Simulation summary

Li3FeN2 in Ibam was studied in r²SCAN, where its hydrostatic pressure coefficient of the energy gap equals -3.5 meV/GPa, its calculated V(dE_g/dV) equals 0.32 eV, its calculated volume deformation potential of the minimum direct band gap equals 0.69 eV, its logarithmic volume derivative of the magnetic moment equals 0.55 and its bulk modulus B equals 93.6 GPa.